{"compound": "wurtzite AlN", "space_group": "P63mc", "system": "Y–Mg defect pair (Y_Al–Mg_Al), charge -1, atom: N with 2 Al at 1.81 Å, 1 Mg at 2.03 Å and 1 Y at 2.12 Å, 2.0 Å from the defect", "method": "r2SCAN ΔSCF", "remark": "such values missed their lab check", "core-level N 1s binding-energy shift (relative to the perfect crystal) [eV]": -1.68, "initial-state part of the N 1s shift (relative to the perfect crystal) [eV]": -1.50, "final-state (screening) part of the N 1s shift (relative to the perfect crystal) [eV]": -0.18}
{"compound": "clean monoclinic ZrO2(-111) slab", "system": "N atom (bonded to 2 C and Ta, and to Zr of the surface; one of 2 alike) of intact adsorbed Ta(NMe2)5, adsorption density 0.75 nm⁻²", "method": "r2SCAN ΔSCF on r2SCAN+rVV10 geometries", "remark": "not checked against measurements; partly dissociated, with a bond stretched by over 18%", "core-level N 1s binding-energy shift (relative to N bonded to 2 C and Ta in gaseous Ta(NMe2)5, a mean over 5 such atoms) [eV]": -0.24, "initial-state part of the N 1s shift (relative to N bonded to 2 C and Ta in gaseous Ta(NMe2)5, a mean over 5 such atoms) [eV]": 0.82, "final-state (screening) part of the N 1s shift (relative to N bonded to 2 C and Ta in gaseous Ta(NMe2)5, a mean over 5 such atoms) [eV]": -1.06}
{"compound": "hexagonal GaN", "system": "H–In defect pair (H_i–In_Ga), charge +1, atom: N with 1 H at 1.03 Å, 3 Ga at 2.04 to 2.05 Å and 1 In at 2.23 Å, 1.0 Å from the defect", "method": "r2SCAN ΔSCF", "remark": "such values missed their lab check", "core-level N 1s binding-energy shift (relative to the perfect crystal) [eV]": 1.54, "initial-state part of the N 1s shift (relative to the perfect crystal) [eV]": 1.29, "final-state (screening) part of the N 1s shift (relative to the perfect crystal) [eV]": 0.25}
{"compound": "SiO2 on Si3N4", "system": "N atom (bonded to 2 Si at 1.72 to 1.77 Å and 1 Sb at 2.18 Å; bonded to the added Sb; 5.1 Å into the amorphous Si3N4 from the other interface) at a Si dangling bond (backed by three N) with Sb in place of the Si (charge 0; 6.6 Å into the amorphous Si3N4 from the interface) in a stack", "method": "r2SCAN ΔSCF on HSE06 geometries", "remark": "atoms' shifts narrowly missed their lab check; one small model of the interface", "core-level N 1s binding-energy shift (relative to the same atom without the defect) [eV]": -0.57}
{"compound": "h-BN", "system": "H–vacancy defect pair (H_i–V_B), at the measured lattice, charge -2, atom: N with 2 B at 1.38 Å, 1.5 Å from the defect", "method": "r2SCAN ΔSCF", "remark": "such values missed their lab check", "core-level N 1s binding-energy shift (relative to the perfect crystal) [eV]": -4.46, "initial-state part of the N 1s shift (relative to the perfect crystal) [eV]": -4.20, "final-state (screening) part of the N 1s shift (relative to the perfect crystal) [eV]": -0.26}
{"compound": "bare Si(100), with buckled dimers (p(2×2))", "system": "N atom (bonded to C and Ta) of intact adsorbed Ta(NtBu)(NEt2)3, coverage 0.42 per nm²", "method": "PBEsol ΔSCF on r2SCAN+rVV10 geometries", "remark": "not checked against measurements; at best metastable, as a reacted form is lower", "core-level N 1s binding-energy shift (relative to N bonded to C and Ta in gaseous Ta(NtBu)(NEt2)3) [eV]": 0.70}
{"compound": "β-Si3N4", "system": "Rh interstitial, charge -3, atom: N with 4 Si at 1.79 to 1.93 Å, 2.8 Å from the defect", "method": "r2SCAN ΔSCF", "remark": "such values missed their lab check; metastable, as the same atoms form a lower defect", "core-level N 1s binding-energy shift (relative to the same site in the perfect crystal) [eV]": -3.13, "core-level N 1s binding-energy shift (relative to the mean over N's sites in the perfect crystal) [eV]": -3.03, "initial-state part of the N 1s shift (relative to the same site in the perfect crystal) [eV]": -2.43, "final-state (screening) part of the N 1s shift (relative to the same site in the perfect crystal) [eV]": -0.70}
{"compound": "bare monoclinic HfO2(-111)", "system": "N atom (bonded to H and 2 C, and to Hf of the surface) of intact adsorbed HNMe2, coverage 0.76 per nm²", "method": "HSE06 ΔSCF on r2SCAN+rVV10 geometries", "remark": "not checked against measurements", "core-level N 1s binding-energy shift (relative to N bonded to H and 2 C in gaseous HNMe2) [eV]": 0.46}